{"compound": "hexagonal Ti₂InN", "space_group": "#194", "system": "substitutional Pt on the Ti site (PtTi), 1/16 substitution", "method": "r²SCAN+rVV10", "density of states within about 0.4 eV of the Fermi level [states/eV per atom]": 0.450}